{"formula": "SrGa3Te4", "sg": "P-3m1", "xc": "r2SCAN+rVV10", "cell volume per atom [Å^3/atom]": 34.1}